Simulation summary

Task: estimate the DFT-r2SCAN result for KLiMnN2 [C2/m].
Answer: largest sphere-integrated spin magnetisation 2.07 μ_B